Calculated properties

According to DFT (r2SCAN), Al at infinite dilution in Sn3Ga4Sr11 (space group Fm-3m) (remark: it replaces Sr) has a heat of solution ΔH_sol at the solubility limit of -0.54 eV, a volume difference relative to the pure host of -41.4 Å³ per solute atom and an impurity moment μ_imp of 0.2 μ_B.
At the DFT (r2SCAN) level, a Hf5CN4(0001) slab (space group R-3m) (terminated by a half layer of Hf over N, Hf, N and Hf) shows a surface energy of 2.81 J m⁻².
According to r²SCAN+rVV10, a SrAs(10-10) slab (space group P-62m) (terminated by Sr over 2 As, Sr and Sr2As2) has a mean tensile surface stress (τ11 + τ22)/2 of -0.4 N/m.
According to r²SCAN with HSE06 band edges, a Ge vacancy (VGe) in ZnGeAsP (space group Cc) has a trap level Et − Ev (2−/0) of 1.31 eV, a trap depth Ec − Et (2−/0) of 0.30 eV, a trap level Et − Ev (3−/2−) of 1.38 eV, a trap depth Ec − Et (3−/2−) of 0.23 eV, a trap level Et − Ev (4−/3−) of 1.38 eV and a trap depth Ec − Et (4−/3−) of 0.23 eV.